Computed values

Compound & System & Functional & Remark & O 1s XPS binding energy shift (initial-state approximation) referenced to the mean of all O sites in the defect-free film [eV] & Initial-state ΔBE(O 1s) vs. the same atom without the defect [eV] \\
\hline
low-density non-crystalline InGaZnO4 (mass density 5.24 g/cm³) & O atom (bonded to 2 In and 1 Zn; 3.60 Å from the defect) at an O vacancy (charge 0; the missing O was bonded to 2 In and 2 Zn; nearest metals In at 1.7 Å, Zn at 1.9 Å, In at 2.1 Å, Zn at 2.1 Å and Ga at 3.4 Å) & r2SCAN meta-GGA & not checked against measurements; a learned potential made the glass; with the core hole its sign may differ & -1.07 & -0.33 \\